Within DFT-PBE, BaGe3In4 (space group P4/mmm) (on the lattice of BaIn4Si3) is found to have a density of states within about 0.2 eV of the Fermi level of 0.557 states/eV per atom.

B4PN3 (space group P-43m) was studied in PET-MAD-S 1.6 (machine-learned potential), where its Vickers hardness (empirical estimate) equals 39.05 GPa, its longitudinal speed of sound in a polycrystal equals 13.77 km/s, its transverse speed of sound in a polycrystal equals 8.925 km/s and its elastic Debye temperature equals 1494 K.

Within DFT-PBE, CoGeNiSi (space group Pmn21) (+2.4% uniaxial strain along [010]) is found to have a theoretical band gap of 0.00 eV.

Within revTPSS, Ca3Hf3Al2C2 (space group P-4m2) is found to have a density of states within about 0.2 eV of the Fermi level of 0.334 states/eV per atom.

Within DFT (LDA), GaO2Pb (space group P63/mmc) (remark: doubtful: it includes the strain energy of another functional's geometry) is found to have a formation energy of -1.03 eV/atom.

An atomically thin sheet of Se4SnW was studied in DFT (r2SCAN) (remark: doubtful: it includes the strain energy of another functional's geometry), where its formation energy equals -0.30 eV/atom.

O6PbRu2Sr (space group Imm2) was studied in DFT (r2SCAN), where its theoretical band gap equals 0.00 eV.

Within HSE06@PBE, C2SiSn (space group P3m1) is found to have a theoretical band gap of 1.61 eV.